First-principles data

A surface O atom (bonded to Ge, and to Si of the adsorbate; level with the adsorbate-free surface's top heavy atom) beside the adsorbed product of the step O-H* + SiMe3(NMe2) → O-SiMe3* + HNMe2 on Ge(100)-(2×1):H,OH with one of each on every dimer and all OH along the same edge of the row (adsorbed at an areal density of 0.78/nm²) was studied in r2SCAN+rVV10 (remark: the product may have lower forms), where its d(O–Ge) equals 1.79 Å and its r(O_surf–Si_ads) equals 1.66 Å.